* SrZn2N2 (space group P-3m1), evaluated at temperature T = 300 K: r2SCAN meta-GGA median mean free path of heat-carrying phonons 31 nm, median group velocity vg of the heat carriers 3.3 km s⁻¹, median phonon scattering time for heat-carrying modes 7.8 ps
* AgCrSnS4 (space group Imma), at 600 K: r2SCAN meta-GGA median mean free path of heat-carrying phonons 25 nm, median group velocity vg of the heat carriers 2.3 km s⁻¹, median phonon scattering time for heat-carrying modes 11 ps
* Li3LaBi2 (space group P-3m1), evaluated at temperature T = 600 K: r2SCAN meta-GGA median mean free path of heat-carrying phonons 18 nm, median group velocity vg of the heat carriers 1.8 km s⁻¹, median phonon scattering time for heat-carrying modes 9.3 ps
* MgFe(CO3)2 (space group P-1), at 600 K: r²SCAN+U median mean free path of heat-carrying phonons 6.9 nm, median group velocity vg of the heat carriers 3.5 km s⁻¹, median phonon scattering time for heat-carrying modes 1.9 ps
* L12 Ni3Sn (space group Pm-3m), evaluated at temperature T = 600 K: r2SCAN meta-GGA median mean free path of heat-carrying phonons 5.5 nm, median group velocity vg of the heat carriers 2.5 km s⁻¹, median phonon scattering time for heat-carrying modes 2.2 ps
* Sr4CoNbO8 (space group Cmmm), evaluated at temperature T = 300 K: r²SCAN+U median mean free path of heat-carrying phonons 55 nm, median group velocity vg of the heat carriers 3.4 km s⁻¹, median phonon scattering time for heat-carrying modes 14 ps
* ThNF (space group R-3m), evaluated at temperature T = 600 K: r2SCAN meta-GGA median mean free path of heat-carrying phonons 17 nm, median group velocity vg of the heat carriers 2.5 km s⁻¹, median phonon scattering time for heat-carrying modes 6.4 ps
* K2CaThSe4 (space group P2/m), evaluated at temperature T = 600 K: r²SCAN+rVV10 median mean free path of heat-carrying phonons 9.3 nm, median group velocity vg of the heat carriers 1.8 km s⁻¹, median phonon scattering time for heat-carrying modes 5.4 ps